DFT results

K2LaAgI6 (P-3m1) / vdW-DF3-opt1 / energy of formation: -1.49 eV per atom
YPtAuAg (I-4m2) / HSE06 hybrid DFT / energy of formation: -0.71 eV per atom
Rb2ThCl4IBr (Cm) / HSE06 hybrid DFT / energy of formation: -2.14 eV per atom
Ag$_{2}$Ga$_{2}$SeTe$_{3}$ (C2) / DFT (PBEsol) / energy of formation: -0.26 eV per atom